Calculations on SnGeSb$_4$Se$_8$ (space group Cm, monoclinic) (+3% biaxial strain in the (010) plane) with r2SCAN yield a strain energy per atom of 6.681 meV per atom and a mean biaxial stress (tension positive) of 1.150 GPa. With r2SCAN, we obtain for ZrTiSi$_2$ (space group Pmn2$_1$, orthorhombic) (-3% uniaxial strain along [010]) a strain energy per atom of 8.961 meV per atom and a uniaxial normal stress (compression negative) of -5.773 GPa. Calculations on alpha-trisilicon tetranitride (-1.5% biaxial strain in the (10-10) plane, other dimensions held) with GFN1-xTB (tight binding) yield a strain energy per atom of 7.256 meV per atom and a mean biaxial stress (tension positive) of -7.023 GPa. Calculations on Li4NbO4 (space group I4/m) (+3% biaxial strain in the (001) plane) with PET-OMat-S (machine-learned potential) yield a strain energy per atom of 7.256 meV per atom and a mean biaxial stress (tension positive) of 3.857 GPa.